Computed values

DFT (r2SCAN) predicts that PtIrBa2Si2 (P21) has a shear modulus of elasticity of 26 GPa and a tensile modulus of 70 GPa.
DFT (r2SCAN) gives a Ga4Re12W13(111) slab (I-43m) a surface energy per unit area of 2.9 J m⁻².
hybrid DFT (HSE06) predicts that Y2O3 (R-3c) has a heat of formation of -3.7 eV atom⁻¹. When Y2O3 (Ia-3) is measured, the formation enthalpy is -1906.7 kJ/mol.
r2SCAN+U gives FeNi11Ca4O16 (P-1) a theoretical density of 5.70 g/cm3 and an E_compound − E_competing phases of 50 meV atom⁻¹.